First-principles data

crystal, symmetry, theory, computed least direct gap [eV]
Li3V7O10, P1, r²SCAN+U, 0.50